DFT results

In2Ga5PAs6 (R3m), neutral As interstitial, 42-atom cell by MS-PBEl (remark: doubtful) -> total spin magnetic moment of the cell 0.333 Bohr magnetons, max. atomic spin moment ms 0.050 Bohr magnetons